First-principles data

Boltzmann equation in PET-MAD, on a structure that the potential relaxed and DFT didn't predicts that MgMoO4 (Pnc2) (temperature: 300) has a share of the lattice thermal conductivity that is tunnelling between modes at 300 K by the Boltzmann equation in a learned potential of 71.55 %, a share of the heat-carrying phonons' scattering that is by four-phonon collisions at 300 K by the Boltzmann equation in a learned potential of 22.0 %, a free path beyond which half of the heat is carried at 300 K by the Boltzmann equation in a learned potential of 5.8 nm, a lattice thermal conductivity along a at 300 K by the Boltzmann equation in a learned potential of 0.81 W/(m K), a lattice thermal conductivity along b at 300 K by the Boltzmann equation in a learned potential of 0.89 W/(m K) and a lattice thermal conductivity along c at 300 K by the Boltzmann equation in a learned potential of 0.83 W/(m K). Boltzmann equation in PET-MAD, on a structure that the potential relaxed and DFT didn't gives Cs₃Hf₂NaO₆ (Ama2) (temperature: 300) a share of the lattice thermal conductivity that is tunnelling between modes at 300 K by the Boltzmann equation in a learned potential of 29.00 %, a share of the heat-carrying phonons' scattering that is by four-phonon collisions at 300 K by the Boltzmann equation in a learned potential of 10.0 %, a free path beyond which half of the heat is carried at 300 K by the Boltzmann equation in a learned potential of 5.3 nm, a lattice thermal conductivity along a at 300 K by the Boltzmann equation in a learned potential of 1.29 W/(m K), a lattice thermal conductivity along b at 300 K by the Boltzmann equation in a learned potential of 0.78 W/(m K) and a lattice thermal conductivity along c at 300 K by the Boltzmann equation in a learned potential of 0.54 W/(m K). Boltzmann equation in PET-OMat, on a structure that the potential relaxed and DFT didn't predicts that MnO₃Tb (Pnma) (temperature: 300) has a share of the lattice thermal conductivity that is tunnelling between modes at 300 K by the Boltzmann equation in a learned potential of 9.32 %, a share of the heat-carrying phonons' scattering that is by four-phonon collisions at 300 K by the Boltzmann equation in a learned potential of 8.0 %, a free path beyond which half of the heat is carried at 300 K by the Boltzmann equation in a learned potential of 28.3 nm, a lattice thermal conductivity along a at 300 K by the Boltzmann equation in a learned potential of 4.83 W/(m K), a lattice thermal conductivity along b at 300 K by the Boltzmann equation in a learned potential of 4.12 W/(m K) and a lattice thermal conductivity along c at 300 K by the Boltzmann equation in a learned potential of 5.04 W/(m K). Boltzmann equation in PET-MAD, on a structure that the potential relaxed and DFT didn't predicts that Ge₃O₈Sn (Cmmm) (temperature: 300) has a share of the lattice thermal conductivity that is tunnelling between modes at 300 K by the Boltzmann equation in a learned potential of 1.56 %, a share of the heat-carrying phonons' scattering that is by four-phonon collisions at 300 K by the Boltzmann equation in a learned potential of 3.3 %, a free path beyond which half of the heat is carried at 300 K by the Boltzmann equation in a learned potential of 55.2 nm, a lattice thermal conductivity along a at 300 K by the Boltzmann equation in a learned potential of 22.30 W/(m K), a lattice thermal conductivity along b at 300 K by the Boltzmann equation in a learned potential of 25.50 W/(m K) and a lattice thermal conductivity along c at 300 K by the Boltzmann equation in a learned potential of 35.31 W/(m K). Boltzmann equation in PET-MAD, on a structure that the potential relaxed and DFT didn't predicts that Cs₄Hg₃Se₁₂Si₂Zn₃ (C2/c) (temperature: 300) has a share of the lattice thermal conductivity that is tunnelling between modes at 300 K by the Boltzmann equation in a learned potential of 40.35 %, a share of the heat-carrying phonons' scattering that is by four-phonon collisions at 300 K by the Boltzmann equation in a learned potential of 14.7 %, a free path beyond which half of the heat is carried at 300 K by the Boltzmann equation in a learned potential of 15.5 nm, a lattice thermal conductivity along a at 300 K by the Boltzmann equation in a learned potential of 0.35 W/(m K), a lattice thermal conductivity along b at 300 K by the Boltzmann equation in a learned potential of 0.38 W/(m K) and a lattice thermal conductivity along c at 300 K by the Boltzmann equation in a learned potential of 0.27 W/(m K). Boltzmann equation in PET-OMat, on a structure that the potential relaxed and DFT didn't gives Ni2GeO4 (Fd-3m) (temperature: 300) a share of the lattice thermal conductivity that is tunnelling between modes at 300 K by the Boltzmann equation in a learned potential of 1.79 %, a share of the heat-carrying phonons' scattering that is by four-phonon collisions at 300 K by the Boltzmann equation in a learned potential of 3.4 %, a free path beyond which half of the heat is carried at 300 K by the Boltzmann equation in a learned potential of 112.3 nm, a lattice thermal conductivity along a at 300 K by the Boltzmann equation in a learned potential of 28.53 W/(m K), a lattice thermal conductivity along b at 300 K by the Boltzmann equation in a learned potential of 28.53 W/(m K) and a lattice thermal conductivity along c at 300 K by the Boltzmann equation in a learned potential of 28.53 W/(m K). Boltzmann equation in PET-MAD, on a structure that the potential relaxed and DFT didn't predicts that ZnAl2O4 (Fd-3m) (temperature: 300) has a share of the lattice thermal conductivity that is tunnelling between modes at 300 K by the Boltzmann equation in a learned potential of 3.45 %, a share of the heat-carrying phonons' scattering that is by four-phonon collisions at 300 K by the Boltzmann equation in a learned potential of 2.7 %, a free path beyond which half of the heat is carried at 300 K by the Boltzmann equation in a learned potential of 80.8 nm, a lattice thermal conductivity along a at 300 K by the Boltzmann equation in a learned potential of 25.79 W/(m K), a lattice thermal conductivity along b at 300 K by the Boltzmann equation in a learned potential of 25.79 W/(m K) and a lattice thermal conductivity along c at 300 K by the Boltzmann equation in a learned potential of 25.79 W/(m K). In the lab, it shows a thermal conductivity of 27.3 W/(m K) (ceramic, 97.0% dense, xenon flash). Boltzmann equation in PET-MAD, on a structure that the potential relaxed and DFT didn't gives AlFeGaOs₂Si₃ (P1̄) (temperature: 300) a share of the lattice thermal conductivity that is tunnelling between modes at 300 K by the Boltzmann equation in a learned potential of 7.45 %, a share of the heat-carrying phonons' scattering that is by four-phonon collisions at 300 K by the Boltzmann equation in a learned potential of 2.6 %, a free path beyond which half of the heat is carried at 300 K by the Boltzmann equation in a learned potential of 64.2 nm, a lattice thermal conductivity along a at 300 K by the Boltzmann equation in a learned potential of 5.30 W/(m K), a lattice thermal conductivity along b at 300 K by the Boltzmann equation in a learned potential of 5.19 W/(m K) and a lattice thermal conductivity along c at 300 K by the Boltzmann equation in a learned potential of 5.75 W/(m K). Boltzmann equation in PET-OMat, on a structure that the potential relaxed and DFT didn't gives Sm3VO7 (C2/m) (temperature: 300) a share of the lattice thermal conductivity that is tunnelling between modes at 300 K by the Boltzmann equation in a learned potential of 36.39 %, a share of the heat-carrying phonons' scattering that is by four-phonon collisions at 300 K by the Boltzmann equation in a learned potential of 8.7 %, a free path beyond which half of the heat is carried at 300 K by the Boltzmann equation in a learned potential of 26.5 nm, a lattice thermal conductivity along a at 300 K by the Boltzmann equation in a learned potential of 1.72 W/(m K), a lattice thermal conductivity along b at 300 K by the Boltzmann equation in a learned potential of 1.17 W/(m K) and a lattice thermal conductivity along c at 300 K by the Boltzmann equation in a learned potential of 1.50 W/(m K). Boltzmann equation in PET-MAD, on a structure that the potential relaxed and DFT didn't gives AsIn₃P₂ (Imm2) (temperature: 300) a share of the lattice thermal conductivity that is tunnelling between modes at 300 K by the Boltzmann equation in a learned potential of 0.26 %, a share of the heat-carrying phonons' scattering that is by four-phonon collisions at 300 K by the Boltzmann equation in a learned potential of 25.8 %, a free path beyond which half of the heat is carried at 300 K by the Boltzmann equation in a learned potential of 888.9 nm, a lattice thermal conductivity along a at 300 K by the Boltzmann equation in a learned potential of 38.18 W/(m K), a lattice thermal conductivity along b at 300 K by the Boltzmann equation in a learned potential of 35.42 W/(m K) and a lattice thermal conductivity along c at 300 K by the Boltzmann equation in a learned potential of 35.00 W/(m K). Boltzmann equation in PET-MAD, on a structure that the potential relaxed and DFT didn't predicts that BO₃Y (Cmcm) (temperature: 300) has a share of the lattice thermal conductivity that is tunnelling between modes at 300 K by the Boltzmann equation in a learned potential of 5.42 %, a share of the heat-carrying phonons' scattering that is by four-phonon collisions at 300 K by the Boltzmann equation in a learned potential of 4.4 %, a free path beyond which half of the heat is carried at 300 K by the Boltzmann equation in a learned potential of 40.4 nm, a lattice thermal conductivity along a at 300 K by the Boltzmann equation in a learned potential of 5.79 W/(m K), a lattice thermal conductivity along b at 300 K by the Boltzmann equation in a learned potential of 6.52 W/(m K) and a lattice thermal conductivity along c at 300 K by the Boltzmann equation in a learned potential of 7.38 W/(m K). Boltzmann equation in PET-MAD, on a structure that the potential relaxed and DFT didn't predicts that Cs₄SnTe₄ (P4̄3n) (temperature: 300) has a share of the lattice thermal conductivity that is tunnelling between modes at 300 K by the Boltzmann equation in a learned potential of 40.00 %, a share of the heat-carrying phonons' scattering that is by four-phonon collisions at 300 K by the Boltzmann equation in a learned potential of 6.0 %, a free path beyond which half of the heat is carried at 300 K by the Boltzmann equation in a learned potential of 22.4 nm, a lattice thermal conductivity along a at 300 K by the Boltzmann equation in a learned potential of 0.34 W/(m K), a lattice thermal conductivity along b at 300 K by the Boltzmann equation in a learned potential of 0.34 W/(m K) and a lattice thermal conductivity along c at 300 K by the Boltzmann equation in a learned potential of 0.34 W/(m K). Boltzmann equation in PET-MAD, on a structure that the potential relaxed and DFT didn't predicts that Na₂NbO₄Ta (P6̄m2) (temperature: 300) has a share of the lattice thermal conductivity that is tunnelling between modes at 300 K by the Boltzmann equation in a learned potential of 0.00 %, a share of the heat-carrying phonons' scattering that is by four-phonon collisions at 300 K by the Boltzmann equation in a learned potential of 8.0 %, a free path beyond which half of the heat is carried at 300 K by the Boltzmann equation in a learned potential of 48.8 nm, a lattice thermal conductivity along a at 300 K by the Boltzmann equation in a learned potential of 42.47 W/(m K), a lattice thermal conductivity along b at 300 K by the Boltzmann equation in a learned potential of 42.47 W/(m K) and a lattice thermal conductivity along c at 300 K by the Boltzmann equation in a learned potential of 4.98 W/(m K). Boltzmann equation in PET-OMAD, on a structure that the potential relaxed and DFT didn't gives Be₂O₄Si (I4̄2d) (temperature: 300) a share of the lattice thermal conductivity that is tunnelling between modes at 300 K by the Boltzmann equation in a learned potential of 1.14 %, a share of the heat-carrying phonons' scattering that is by four-phonon collisions at 300 K by the Boltzmann equation in a learned potential of 2.3 %, a free path beyond which half of the heat is carried at 300 K by the Boltzmann equation in a learned potential of 101.7 nm, a lattice thermal conductivity along a at 300 K by the Boltzmann equation in a learned potential of 74.49 W/(m K), a lattice thermal conductivity along b at 300 K by the Boltzmann equation in a learned potential of 74.49 W/(m K) and a lattice thermal conductivity along c at 300 K by the Boltzmann equation in a learned potential of 74.43 W/(m K). Boltzmann equation in PET-MAD, on a structure that the potential relaxed and DFT didn't gives Co₂SeSn₃Te₂ (P1̄) (temperature: 300) a share of the lattice thermal conductivity that is tunnelling between modes at 300 K by the Boltzmann equation in a learned potential of 3.60 %, a share of the heat-carrying phonons' scattering that is by four-phonon collisions at 300 K by the Boltzmann equation in a learned potential of 3.7 %, a free path beyond which half of the heat is carried at 300 K by the Boltzmann equation in a learned potential of 160.5 nm, a lattice thermal conductivity along a at 300 K by the Boltzmann equation in a learned potential of 4.96 W/(m K), a lattice thermal conductivity along b at 300 K by the Boltzmann equation in a learned potential of 4.14 W/(m K) and a lattice thermal conductivity along c at 300 K by the Boltzmann equation in a learned potential of 5.45 W/(m K). Boltzmann equation in PET-MAD, on a structure that the potential relaxed and DFT didn't predicts that Cl₁₀Cs₄Mg₃ (I4/mmm) (temperature: 300) has a share of the lattice thermal conductivity that is tunnelling between modes at 300 K by the Boltzmann equation in a learned potential of 23.25 %, a share of the heat-carrying phonons' scattering that is by four-phonon collisions at 300 K by the Boltzmann equation in a learned potential of 10.8 %, a free path beyond which half of the heat is carried at 300 K by the Boltzmann equation in a learned potential of 5.0 nm, a lattice thermal conductivity along a at 300 K by the Boltzmann equation in a learned potential of 1.32 W/(m K), a lattice thermal conductivity along b at 300 K by the Boltzmann equation in a learned potential of 1.32 W/(m K) and a lattice thermal conductivity along c at 300 K by the Boltzmann equation in a learned potential of 0.65 W/(m K). Boltzmann equation in PET-OMAD, on a structure that the potential relaxed and DFT didn't gives GeRu₂Zr (Fm3̄m) (temperature: 300) a share of the lattice thermal conductivity that is tunnelling between modes at 300 K by the Boltzmann equation in a learned potential of 0.85 %, a share of the heat-carrying phonons' scattering that is by four-phonon collisions at 300 K by the Boltzmann equation in a learned potential of 11.7 %, a free path beyond which half of the heat is carried at 300 K by the Boltzmann equation in a learned potential of 24.6 nm, a lattice thermal conductivity along a at 300 K by the Boltzmann equation in a learned potential of 21.38 W/(m K), a lattice thermal conductivity along b at 300 K by the Boltzmann equation in a learned potential of 21.38 W/(m K) and a lattice thermal conductivity along c at 300 K by the Boltzmann equation in a learned potential of 21.38 W/(m K). Boltzmann equation in PET-MAD, on a structure that the potential relaxed and DFT didn't predicts that As₂Be (I4₁/amd) (temperature: 300) has a share of the lattice thermal conductivity that is tunnelling between modes at 300 K by the Boltzmann equation in a learned potential of 0.30 %, a share of the heat-carrying phonons' scattering that is by four-phonon collisions at 300 K by the Boltzmann equation in a learned potential of 8.1 %, a free path beyond which half of the heat is carried at 300 K by the Boltzmann equation in a learned potential of 241.0 nm, a lattice thermal conductivity along a at 300 K by the Boltzmann equation in a learned potential of 89.56 W/(m K), a lattice thermal conductivity along b at 300 K by the Boltzmann equation in a learned potential of 89.56 W/(m K) and a lattice thermal conductivity along c at 300 K by the Boltzmann equation in a learned potential of 39.49 W/(m K). Boltzmann equation in PET-MAD, on a structure that the potential relaxed and DFT didn't gives BeLi₂Si₅ (P2₁2₁2₁) (temperature: 300) a share of the lattice thermal conductivity that is tunnelling between modes at 300 K by the Boltzmann equation in a learned potential of 30.53 %, a share of the heat-carrying phonons' scattering that is by four-phonon collisions at 300 K by the Boltzmann equation in a learned potential of 13.9 %, a free path beyond which half of the heat is carried at 300 K by the Boltzmann equation in a learned potential of 3.6 nm, a lattice thermal conductivity along a at 300 K by the Boltzmann equation in a learned potential of 1.45 W/(m K), a lattice thermal conductivity along b at 300 K by the Boltzmann equation in a learned potential of 1.50 W/(m K) and a lattice thermal conductivity along c at 300 K by the Boltzmann equation in a learned potential of 1.17 W/(m K). Boltzmann equation in PET-MAD, on a structure that the potential relaxed and DFT didn't predicts that Mg3BeSe4 (I-42m) (temperature: 300) has a share of the lattice thermal conductivity that is tunnelling between modes at 300 K by the Boltzmann equation in a learned potential of 0.55 %, a share of the heat-carrying phonons' scattering that is by four-phonon collisions at 300 K by the Boltzmann equation in a learned potential of 11.3 %, a free path beyond which half of the heat is carried at 300 K by the Boltzmann equation in a learned potential of 167.2 nm, a lattice thermal conductivity along a at 300 K by the Boltzmann equation in a learned potential of 20.99 W/(m K), a lattice thermal conductivity along b at 300 K by the Boltzmann equation in a learned potential of 20.99 W/(m K) and a lattice thermal conductivity along c at 300 K by the Boltzmann equation in a learned potential of 19.11 W/(m K). Boltzmann equation in PET-MAD, on a structure that the potential relaxed and DFT didn't gives BaS₈Sn₇ (Cm) (temperature: 300) a share of the lattice thermal conductivity that is tunnelling between modes at 300 K by the Boltzmann equation in a learned potential of 20.58 %, a share of the heat-carrying phonons' scattering that is by four-phonon collisions at 300 K by the Boltzmann equation in a learned potential of 11.6 %, a free path beyond which half of the heat is carried at 300 K by the Boltzmann equation in a learned potential of 15.1 nm, a lattice thermal conductivity along a at 300 K by the Boltzmann equation in a learned potential of 1.07 W/(m K), a lattice thermal conductivity along b at 300 K by the Boltzmann equation in a learned potential of 1.39 W/(m K) and a lattice thermal conductivity along c at 300 K by the Boltzmann equation in a learned potential of 0.53 W/(m K). Boltzmann equation in PET-MAD, on a structure that the potential relaxed and DFT didn't predicts that Ga₄Ge₁₉Rb₄ (P4̄3n) (temperature: 300) has a share of the lattice thermal conductivity that is tunnelling between modes at 300 K by the Boltzmann equation in a learned potential of 13.79 %, a share of the heat-carrying phonons' scattering that is by four-phonon collisions at 300 K by the Boltzmann equation in a learned potential of 15.8 %, a free path beyond which half of the heat is carried at 300 K by the Boltzmann equation in a learned potential of 37.8 nm, a lattice thermal conductivity along a at 300 K by the Boltzmann equation in a learned potential of 1.95 W/(m K), a lattice thermal conductivity along b at 300 K by the Boltzmann equation in a learned potential of 1.95 W/(m K) and a lattice thermal conductivity along c at 300 K by the Boltzmann equation in a learned potential of 1.95 W/(m K). Boltzmann equation in PET-MAD, on a structure that the potential relaxed and DFT didn't gives GeMgO₆Te (P4₂nm) (temperature: 300) a share of the lattice thermal conductivity that is tunnelling between modes at 300 K by the Boltzmann equation in a learned potential of 1.34 %, a share of the heat-carrying phonons' scattering that is by four-phonon collisions at 300 K by the Boltzmann equation in a learned potential of 2.5 %, a free path beyond which half of the heat is carried at 300 K by the Boltzmann equation in a learned potential of 90.6 nm, a lattice thermal conductivity along a at 300 K by the Boltzmann equation in a learned potential of 22.22 W/(m K), a lattice thermal conductivity along b at 300 K by the Boltzmann equation in a learned potential of 22.22 W/(m K) and a lattice thermal conductivity along c at 300 K by the Boltzmann equation in a learned potential of 26.37 W/(m K). Boltzmann equation in PET-MAD, on a structure that the potential relaxed and DFT didn't gives Y5Bi2O6F9 (Pc) (temperature: 300) a share of the lattice thermal conductivity that is tunnelling between modes at 300 K by the Boltzmann equation in a learned potential of 51.00 %, a share of the heat-carrying phonons' scattering that is by four-phonon collisions at 300 K by the Boltzmann equation in a learned potential of 7.0 %, a free path beyond which half of the heat is carried at 300 K by the Boltzmann equation in a learned potential of 7.5 nm, a lattice thermal conductivity along a at 300 K by the Boltzmann equation in a learned potential of 1.24 W/(m K), a lattice thermal conductivity along b at 300 K by the Boltzmann equation in a learned potential of 1.14 W/(m K) and a lattice thermal conductivity along c at 300 K by the Boltzmann equation in a learned potential of 1.81 W/(m K).